Simulation summary

B3PW91 gives Al₃AsP₂ (space group P3m1) (at 1 GPa) a calculated Eg^dir of 3.715 eV.

PET-OMat-S (machine-learned potential) predicts that FeMgPdPt (space group Pmma) (Pmma order with 100% unlike pairs) has a ΔE relative to the Pmmm configuration of -5.657 meV/atom.

r2SCAN predicts that Pb2Zr3O8 (space group C2/m) (+1.5% biaxial strain in the (010) plane) has a strain energy Es of 2.382 meV/atom and an average in-plane normal stress (+ tensile, − compressive) of 1.808 GPa.

BLYP predicts that MgPd₅Sn (space group P4/mmm) has a calculated electronic band gap of 0.00 eV.

PBEsol gives BiLa₆O₆Sb (space group Cm) a calculated electronic band gap of 0.54 eV.

r2SCAN+rVV10 predicts that VZr4S6Se4 (space group P3m1) has a total magnetic moment per atom of 0.07 μ_B/atom.

PBEsol predicts that Mg₃Pb₃SSe₅ (space group P3m1) has a direction-averaged hole mass mh (harmonic mean) of 0.243 m0.

mBEEF gives AlGa₇Se₆Te₂ (space group P3m1) (at 2 GPa) a calculated electronic band gap of 1.03 eV.